[PBEsol] F diffusion along the Σ5 (001) twist grain boundary in fcc Rh (remark: the same calculation in r2SCAN missed its lab check): F–V pair migration energy along [310] (Rh sites) = 1.16 eV, F–V pair migration energy along [-130] (Rh sites) = 1.18 eV, F interstitial migration barrier along [310] = 0.82 eV, F interstitial migration barrier along [-130] = 0.82 eV